Q: What does r²SCAN+rVV10 give for a surface Ir atom (bonded to 9 Ir, and to Ti and I of the adsorbate; 1.2 Å below the adsorbate-free surface's top heavy atom; one of 2 alike) beside intact adsorbed TiI4 on Ir(111) slab with a p(2×2) array of O adatoms in threefold fcc positions (¼ monolayer) (coverage 0.98 per nm²) (remark: at best metastable, as a reacted form is lower; a bond of the surface opens)?
A: The shortest Ir–Ir bond length is 2.63 angstrom, the length of the longest iridium–iridium bond is 2.77 angstrom, the Ir–Ti(ads) bond length is 2.83 angstrom and the Ir–I(ads) bond length is 2.96 angstrom.